Simulation summary

r²SCAN+rVV10 gives the reaction SiCl2(g) → SiCl2* (addition to dangling bonds; the Si atom bridges the two sites) at the two atoms of one dimer (bare Ge and bare Ge) on Ge(001)-(2×1) with all other surface sites capped by H (2.56 nm² simulation cell) a zero-point correction to the reaction energy (from the separated reactants to the product) of 0.06 eV.